DFT results

intermetallic WMoRhCu (Pmmm, No. 47)
functional: r2SCAN meta-GGA
lowest optical phonon at the zone centre (negative if imaginary): 132.4 cm⁻¹
electron-phonon coupling constant λ: 1.431
electrons' mean free path at 300 K: 2.798 nm

calcium lanthanum gold arsenide (CaLaAu₂As₂) (P3̄m1, No. 164)
functional: r2SCAN meta-GGA
lowest optical phonon at the zone centre (negative if imaginary): 54.74 cm⁻¹

rubidium tantalum selenide (RbTaSe₂) (P6̄m2, No. 187)
functional: PET-OMat-S+D3(BJ) (machine-learned potential)
lowest optical phonon at the zone centre (negative if imaginary): 77.10 cm⁻¹
mean lattice thermal conductivity at 300 K: 5.723 W/(m K)
lattice thermal conductivity across the c axis at 300 K: 6.649 W/(m K)
lattice thermal conductivity along the c axis at 300 K: 3.873 W/(m K)
mean lattice thermal conductivity at 300 K with a single isotope of each element: 5.857 W/(m K)

K2MgHfTe4 (I-42m)
functional: r2SCAN meta-GGA
lowest optical phonon at the zone centre (negative if imaginary): 52.45 cm⁻¹

ScHfMo4 (F-43m), at 2.5 GPa
functional: HSE06 hybrid DFT
lowest optical phonon at the zone centre (negative if imaginary): 145.8 cm⁻¹

GaB₂P₂Sb (P3m1, No. 156)
functional: DFT (PBEsol)
lowest optical phonon at the zone centre (negative if imaginary): 83.84 cm⁻¹
mean lattice thermal conductivity at 300 K: 61.29 W/(m K)
lattice thermal conductivity across the c axis at 300 K: 66.84 W/(m K)
lattice thermal conductivity along the c axis at 300 K: 50.20 W/(m K)
mean lattice thermal conductivity at 300 K with a single isotope of each element: 67.88 W/(m K)

nickel silicide (NiSi₂) (Fm3̄m, No. 225), -1% biaxial strain in the (001) plane
functional: HSE06 hybrid DFT
lowest optical phonon at the zone centre (negative if imaginary): 315.3 cm⁻¹

Al₃InN₃As (Pm, No. 6), at 8 GPa
functional: PET-OMAD-S (machine-learned potential)
lowest optical phonon at the zone centre (negative if imaginary): 78.30 cm⁻¹

intermetallic Nb₂Co (I4/mcm, No. 140), +1.5% biaxial strain in the (110) plane
functional: HSE06 hybrid DFT
lowest optical phonon at the zone centre (negative if imaginary): 131.7 cm⁻¹

Al₄InNAs₄ (R3m, No. 160)
functional: PET-MAD-S 1.6 (machine-learned potential)
lowest optical phonon at the zone centre (negative if imaginary): 45.97 cm⁻¹

intermetallic V₅Ni (Cmmm, No. 65), at 4.5 GPa
functional: DFT (PBEsol)
lowest optical phonon at the zone centre (negative if imaginary): 149.1 cm⁻¹

AlGa2P2Sb (Cm), +2% biaxial strain in the (100) plane, other dimensions held
functional: r2SCAN meta-GGA
lowest optical phonon at the zone centre (negative if imaginary): 81.02 cm⁻¹

alpha-BeO, +2% biaxial strain in the (10-10) plane, other dimensions held
functional: DFT-LDA
lowest optical phonon at the zone centre (negative if imaginary): 324.6 cm⁻¹
mean electronic relative permittivity: 3.112
long-wavelength refractive index (mean over directions): 1.764
expt.: unstrained BeO (bromellite (wurtzite type), P63mc): refractive index = 1.719 (at 589 nm); unstrained BeO (wurtzite, P63mc): electronic permittivity = 2.95

Li6YLuBi4 (C2/m)
functional: DFT (PBEsol)
lowest optical phonon at the zone centre (negative if imaginary): 40.41 cm⁻¹

Y₆C₃Se₂S (C2/m, No. 12), +0.5% biaxial strain in the (001) plane
functional: DFT (PBEsol)
lowest optical phonon at the zone centre (negative if imaginary): 123.1 cm⁻¹

Mg2La (Fd-3m), on the lattice of Mg2Y
functional: HSE06 hybrid DFT
lowest optical phonon at the zone centre (negative if imaginary): 56.85 cm⁻¹

La2YLuO6 (P21/c)
functional: DFT (PBEsol)
lowest optical phonon at the zone centre (negative if imaginary): 69.74 cm⁻¹
mean electronic relative permittivity: 4.717
long-wavelength refractive index (mean over directions): 2.172

Ag2Cu3Al2 (C2/m), -3% uniaxial strain along [001]
functional: r2SCAN meta-GGA
lowest optical phonon at the zone centre (negative if imaginary): 82.25 cm⁻¹

strontium magnesium sulfide (SrMg₄S₅) (C2/m, No. 12)
functional: r2SCAN meta-GGA
lowest optical phonon at the zone centre (negative if imaginary): 100.6 cm⁻¹
mean electronic relative permittivity: 4.885
long-wavelength refractive index (mean over directions): 2.210

ZrTi₂S₅Se (P3m1, No. 156)
functional: rVV10
lowest optical phonon at the zone centre (negative if imaginary): 26.63 cm⁻¹

Pd₂AuAgSr₂Si₄ (C222, No. 21)
functional: HSE06 hybrid DFT
lowest optical phonon at the zone centre (negative if imaginary): 57.01 cm⁻¹

scandium yttrium aluminum nitride (Sc₂YAlN₄) (P3m1, No. 156)
functional: r2SCAN meta-GGA
lowest optical phonon at the zone centre (negative if imaginary): 130.0 cm⁻¹
mean electronic relative permittivity: 6.069
long-wavelength refractive index (mean over directions): 2.464

indium lead oxide (InPbO₃) (P3̄1m, No. 162)
functional: r2SCAN meta-GGA
lowest optical phonon at the zone centre (negative if imaginary): 35.00 cm⁻¹

cadmium zinc selenide (Cd₃Zn₄Se₇) (R3m, No. 160)
functional: r2SCAN meta-GGA
lowest optical phonon at the zone centre (negative if imaginary): 21.18 cm⁻¹